{"formula": "trigonal ordered InSe0.5S0.5", "sg": "P-3m1", "xc": "LDA", "formation energy per atom [eV atom⁻¹]": -0.5}
{"formula": "tetragonal FeCo2Ir2ZnGa2", "sg": "P4mm", "xc": "HISS", "computed VBM–CBM gap [eV]": 0.0}
{"formula": "ScRhPtSn", "sg": "I-4m2", "case": "+1.5% biaxial strain in the (110) plane", "xc": "r²SCAN", "lattice parameter a [angstrom]": 4.235, "c-axis lattice parameter [angstrom]": 7.710, "crystal density [g/cm^3]": 11.09, "average distance from each atom to its closest neighbor [angstrom]": 2.864, "distance from scandium to the closest atom in its first coordination shell [angstrom]": 2.864, "largest Sc–ligand distance in the first coordination shell [angstrom]": 3.030}
{"formula": "tetragonal Nb3Se2", "sg": "I4/mmm", "case": "+3% (001) biaxial strain, out-of-plane dimension fixed", "xc": "r2SCAN+D3(BJ)", "density of states N(E) averaged over approximately E_F ± 0.2 eV [states/eV per atom]": 0.442, "E_strain [meV/atom]": 38.19, "average in-plane stress (tensile positive) [GPa]": 10.28}